gaseous MgEtCl | PBE0-D3(BJ) | Mg-C distance (centre to ligand): 2.083 Å | Mg-Cl distance (centre to ligand): 2.195 Å | intrinsic atomic orbital charge on the central Mg: 1.45 e | Bader charge on the central Mg: 1.59 e
gaseous MgEt(OH), name: ethyl(hydroxo)magnesium | ωB97X-D3(BJ) | Mg-C distance (center to ligand): 2.086 Å | Mg-O distance: 1.771 Å | C-Mg-O angle: 180 degrees
gaseous Mg(vinyl)Cl⁻, doublet, anion of: chloro(vinyl)magnesium | ωB97X-D3(BJ) | Mg-C distance (center to ligand): 2.141 Å | Mg-Cl distance: 2.322 Å | C-Mg-Cl angle: 116 degrees